At the PBEsol level, indium vanadium oxide (In3VO4) (space group Imm2, no. 44) shows a volume of 18 A^3/atom.
At the r2SCAN level, cesium potassium iodide (CsK2I3) (space group I4/mmm, no. 139) shows a volume of 50 A^3/atom.
According to r2SCAN, strontium gold tin selenide (SrAu2SnSe4) (space group I222, no. 23) has a volume of 29 A^3/atom.
At the PET-OMAD-S+D3(BJ) (machine-learned potential) level, In6TeS2Se3 (space group Cm) shows a volume of 27 A^3/atom.
At the rev-vdW-DF2 level, ordered Hf0.5Ti0.5SSe (space group P2/m, no. 10) shows a volume of 22 A^3/atom.
At the HSE06 level, ordered PbS0.25Se0.75 (space group P4/mmm, no. 123) shows a volume of 29 A^3/atom.
According to PET-OMat-S (machine-learned potential), barium hafnium selenide (BaHfSe3) (space group P-1, no. 2) has a volume of 30 A^3/atom.
According to r2SCAN, ordered Pt5In0.5Ga2.5 (space group P2/m, no. 10) has a volume of 15 A^3/atom.
According to PET-MAD-S 1.6 (machine-learned potential), ZrPd5In4 intermetallic (space group P4/mmm, no. 123) has a volume of 18 A^3/atom.
According to PBEsol, VPd2Cu intermetallic (space group P4/mmm, no. 123) has a volume of 13 A^3/atom.
At the r2SCAN level, ordered Ba0.75Sr0.25Se0.25Te0.75 (space group Amm2, no. 38) shows a volume of 41 A^3/atom.
At the vdW-DF3-opt2 level, PS2Ti2 (space group R-3m, no. 166) shows a volume of 17 A^3/atom.